DFT results

With DFT (PBEsol), we obtain for a neutral sulfur vacancy (V_S) in Li5PS (space group P4/mmm, tetragonal) (56-atom cell, from the pure elements) a formation energy E_f of 4.4 eV.
Calculations on a neutral rhodium antisite on the niobium site (Rh_Nb) (site 1 of 3) in RhNb7 (space group R-3m, rhombohedral) (32-atom cell) with HSEsol yield a density of electronic states g(E) within roughly 0.4 eV on either side of the Fermi level of 0.684 states/eV per atom.
With PET-OMAD-S (machine-learned potential), we obtain for Ti substituting for V in V (space group Im-3m) (1 in 32) a substitution energy E_sub of 0.3 eV.
Calculations on the (001) surface of WV2O6 (space group P42/mnm) (8.6 Å film) with HSE06 hybrid DFT (remark: doubtful) yield a theoretical VBM–CBM gap of 1.5 eV.
With MACE-MPA-0 (machine-learned potential), we obtain for SnIn3 (space group I4/mmm, tetragonal) (remark: doubtful: it relaxed to a cell whose proportions differ from the given one's by over 8%) a stiffness matrix element C44 of 8.24 GPa and a ν_VRH of 0.442.
Calculations on a neutral sodium antisite on the tin site (Na_Sn) in Sn12SrNa10 (space group I-43m, cubic) (46-atom cell) with DFT (PBEsol) yield a total spin moment m_s of the cell of 0.966 μB.
With HSE06 hybrid DFT, we obtain for the (100) face of AgCl (space group P4_2/mnm, tetragonal) (14.1 Å film) (remark: doubtful: it includes the strain energy of another functional's geometry) a surface energy σ of 0.1 J/m².
With r2SCAN+SOC, we obtain for Zn9CaSr2 (space group C2/m, monoclinic) a density of electronic states g(E) within roughly 0.4 eV on either side of the Fermi level of 0.437 states/eV per atom.